First-principles data

orthorhombic SnNaKF₆ (space group #33)
functional: r2SCAN
largest linear electro-optic coefficient: 0.39 pm/V
max. electro-optic FOM (n³r): 1.02 pm/V
maximum n³r/ε with ε along the applied field: 0.20 pm/V

tetragonal In₄CdBr₆ (space group #128)
functional: r2SCAN+rVV10
specific heat at constant volume at 298 K: 0.258 J/g·K

half-Heusler IrTiAs
functional: r2SCAN
C11: 255 GPa
C12: 150 GPa
C44: 84.7 GPa

trigonal ordered Ge₀.₅Si₀.₅As₀.₅P₀.₅ (space group #156)
functional: r2SCAN+rVV10 and r2SCAN
square of the largest thickness-shear coupling factor k: 0.3 %
maximum e31,f: 0.21 C/m²
maximum piezoelectric energy-harvesting figure of merit (FOM): 0.41 GPa

Ba2MgSb2 (space group Ibam)
functional: r2SCAN+rVV10 and r2SCAN
mean polar LO phonon energy: 17 meV

tetragonal GaLa₅Se₈ (space group #82), conduction-band electrons
functional: HSE06+SOC
maximum PF/τ at 300 K with a Seebeck coefficient of at least 100 μV/K in magnitude: 2.8 ×10¹⁰ W/(m K² s)

monoclinic Al₄MnZnSe₈ (space group #5), at T = 600 K
functional: r2SCAN
phonon frequency at 50% of cumulative κ_lat (grain size 100 nm): 45 1/cm
phonon frequency at 90% of cumulative κ_lat (grain size 100 nm): 105 1/cm

monoclinic GaInTe₃ (space group #9)
functional: HSE06+SOC
σ/τ in the direction of maximum conductivity at zero doping and T = 600 K: 9.7e-05 ×10¹⁸ per Ω m s
σ/τ in the direction of maximum conductivity at zero doping and T = 900 K: 0.0085 ×10¹⁸ per Ω m s
undoped conductivity-to-relaxation-time ratio in the second most conductive principal direction at 600 K: 4.1e-05 ×10¹⁸ per Ω m s
undoped conductivity-to-relaxation-time ratio in the second most conductive principal direction at 900 K: 0.0039 ×10¹⁸ per Ω m s
undoped σ/τ along the least conducting axis at 600 K: 2.8e-05 ×10¹⁸ per Ω m s
undoped σ/τ along the least conducting axis at 900 K: 0.0027 ×10¹⁸ per Ω m s